Computed values

r2SCAN run on Ga2MnSeS3 (P1) finished: nearest-neighbour Ga–S distance = 2.29 Å, nearest-neighbour Ga–Se distance = 2.40 Å, nearest-neighbour Mn–S distance = 2.42 Å
r2SCAN+U run on LiMnCrTi3P6O24 (R3) finished: nearest-neighbour P–O distance = 1.50 Å, nearest-neighbour Ti–O distance = 1.88 Å, nearest-neighbour Cr–O distance = 1.92 Å, nearest-neighbour Mn–O distance = 2.20 Å, nearest-neighbour Li–O distance = 2.22 Å